When Pb$_{3}$SnS$_{4}$ [P4mm] is calculated with rev-vdW-DF2, the theoretical density is 7.027 g/cm3, the average nearest-neighbor distance ⟨d$_{NN}$⟩ is 2.821 Å, the cell length a is 5.050 Å, the lattice constant c is 8.048 Å and the mean distance between the sulfur site and the 4 closest atoms is 2.834 Å.

When S [P3121] (+2.4% biaxial strain in the (11-20) plane, other dimensions held) is calculated with PBE+D3(BJ), the average nearest-neighbor distance ⟨d$_{NN}$⟩ is 2.088 Å, the shortest S–neighbor distance in the first coordination shell is 2.088 Å and the longest S bond length in the first coordination shell is 2.088 Å.

When ilmenite-type ZnTiO3 [R-3] (+0.8% uniaxial strain along [11-20]) is calculated with rigid-ion Morse (force field), the energy difference ΔE with respect to the unstrained lattice is 0.514 meV/atom and the uniaxial tensile stress (negative in compression) is 1.987 GPa.

We ran GGA-PBE on HfVS$_{4}$ [P$\bar{3}$m1] and found that its DOS within ~0.4 eV of E$_{F}$ is 0.393 states/eV per atom, its spin polarization around the Fermi energy is 74.26 % and its largest local spin magnetic moment μ$_{spin}$ is 1.130 μ_B.